* clinopyroxene SrCoGe₂O₆: HSE06 formation enthalpy -2.04 eV atom⁻¹
* La₂AsTe [Pmmn, #59]: HSE06 bulk modulus 63 GPa
* AgIn₂SbTe₂ [Cm, #8], Zn_In, 1 in 12: PET-OMat-S (machine-learned potential) ΔE_sub 0.01 eV
* CuGeAsSe(112̄0) surface [R3m, #160], 7.9 Å film: PET-OMat-S (machine-learned potential) surface energy γ 0.46 J m⁻²
* ZnWO₄ [P2/c, #13], Re_Zn, 1 in 4: DD-r2SCANH theoretical widest band gap in the vicinity of the Fermi level 1.893 eV, theoretical HOMO-LUMO gap 0.905 eV, net spin magnetization integrated over the cell 1 μ_B, largest on-site spin moment 1.868 μ_B
* CoPd₄ [C2/m, #12]: HSE06 (remark: doubtful: the cells may be in different spin or electronic states, so their differences needn't come from the stated change) magnetic moment 0.73 Bohr magnetons per atom
* Zr₃PAs [Cmcm, #63]: PET-OMat-S (machine-learned potential) bulk modulus 120 GPa
* Ni2Si [P4/nmm], (100) surface, 11.9 Å film: MS1 work function 4.71 eV [experiment: Ni2Si (Pnma): work function = 4.94 eV]
* NbWS3Te [Pm], neutral S vacancy (site 3 of 3), 36-atom cell, from the pure elements: rVV10 formation enthalpy 3.16 eV
* ZrTe2 [C2/m], (100) surface, 9.5 Å film: HISS work function 4.75 eV
* ScZrSnC(112̄0) surface [P6̄m2, #187], 6.7 Å film: HSE03 work function 3.07 eV
* Ag₃Al [P6̄m2, #187]: AM05 (remark: doubtful) mean Fermi velocity ⟨vF⟩ 11.46 10⁵ m/s
* Ruddlesden–Popper Ba₃Sn₂O₇: DD-r2SCANH theoretical widest band gap in the vicinity of the Fermi level 4.654 eV, theoretical HOMO-LUMO gap 4.654 eV
* KAuTe₂ [P4/mbm, #127]: PBEsol formation enthalpy -0.47 eV atom⁻¹
* MgZn₅O₆ [Pm, #6], neutral Vac_Zn (site 2 of 5), 24-atom cell: r²SCAN net spin magnetization integrated over the cell 2 μ_B, largest on-site spin moment 0.422 μ_B
* Cu₃V₂O₈, (001)-cut slab, about 12 Å thick: optPBE-vdW N(E) within ~0.2 eV of EF 0.358 states/eV per atom, spin polarisation of the electronic states near the Fermi level -77.96 %, largest on-site spin moment 0.484 μ_B
* Y₆SiS₅ [C2/m, #12], Bi_Y (site 1 of 2), 1 in 18: WC (remark: doubtful: it includes the strain energy of another functional's geometry) ΔE_sub 4.35 eV
* CsOsF₆ [R3̄m, #166]: mBJ theoretical energy gap 3.61 eV
* MgHg₂ZnTe₄(112̄0) surface [R3m, #160], 4.5 Å film: HLE16 EA 4.36 eV
* Pt₄Cu(101̄1) surface [R3̄m, #166], 4.7 Å film: PBEsol (remark: doubtful: the cells may differ in a second way, such as a distortion that only some of them made, so their differences needn't come from the stated change) N(E) within ~0.2 eV of EF 1.323 states/eV per atom
* CrFe₂Ni₅ [I4/mmm, #139]: TM (remark: doubtful: it includes the strain energy of another functional's geometry) formation enthalpy 0.05 eV atom⁻¹
* PtSnV₂Se₈ [C2/m, #12], isolated sheet, 1 layer: HSE06+D3(BJ) (remark: doubtful) EA 5.68 eV
* Nb2F5 [Im-3m], neutral Nb vacancy, 42-atom cell: r²SCAN average outward relaxation of the first-neighbor shell around the defect 0.122 Å, greatest distance moved by any host atom 0.263 Å
* MgSn₄Te₅ [C2/m, #12], Pb_Sn (site 2 of 2), 1 in 12: PET-OMat-S (machine-learned potential) ΔE_sub -0.22 eV
* K3LaF6 [C2/m], Ti substituting for La, 1 in 4: PBEsol theoretical widest band gap in the vicinity of the Fermi level 5.445 eV, theoretical HOMO-LUMO gap 0.307 eV
* Cu₃PS₄ [I4̄2m, #121]: PBEsol optical transition energy (median) 3.799 eV
* HfCuAl₅ [P4/mmm, #123], neutral Vac_Hf, 28-atom cell, from the pure elements: r2SCAN+SOC formation enthalpy 1.06 eV
* CdGa₂GeO₆ [C2/c, #15]: r2SCAN+D3(BJ) (remark: doubtful) direction-averaged hole mass mh (harmonic mean) 8.170 mₑ
* Al₅P₃Sb₂ [Imm2, #44], neutral Al_P (site 2 of 2), 50-atom cell: mBEEF (remark: doubtful: the moment doesn't fit the electron count, so bands are partly filled on this k-mesh) theoretical widest band gap in the vicinity of the Fermi level 0.569 eV, theoretical HOMO-LUMO gap 0.000 eV
* InSiTe₃ [P3̄1m, #162]: HSE06+D3 theoretical energy gap 1.05 eV
* cubic BaSnO₃ [Pm3̄m, #221], W_Ba, 1 in 7: r2SCAN+D3(BJ) (remark: doubtful: the moment doesn't fit the electron count, so bands are partly filled on this k-mesh) net spin magnetization integrated over the cell 3.021 μ_B, largest on-site spin moment 1.560 μ_B
* CoAuAgSn₂(112̄0) surface [P3m1, #156], 8.7 Å film: LDA N(E) within ~0.2 eV of EF 0.758 states/eV per atom, spin polarisation of the electronic states near the Fermi level -21.89 %, largest on-site spin moment 0.995 μ_B